When the gas-phase dissociation InEtCl⁻ → InEt⁻ + Cl is calculated with ωB97M-V//ωB97X-D3(BJ) (remark: not checked against measurements), the energy of dissociation at 0 K is 4.78 eV.

We ran ωB97M-V//ωB97X-D3(BJ) on the gas-phase dissociation ReO3Me⁺ (rearranged) → ReO3⁺ + CH3 (remark: not checked against measurements; unsure, as CCSD(T) disagrees) and found that its energy of dissociation at 0 K is 3.97 eV.

We ran ωB97M-V//ωB97X-D3(BJ) on the dissociation of CoFCl₂⁻ into CoCl₂⁻ and F in the gas phase (remark: not checked against measurements) and found that its energy of dissociation at 0 K is 4.52 eV.

When the dissociation of gaseous GaF₂(NH₂)⁻ into GaF₂ and NH₂⁻ is calculated with ωB97M-V//ωB97X-D3(BJ) (remark: not checked against measurements), the energy of dissociation at 0 K is 3.98 eV.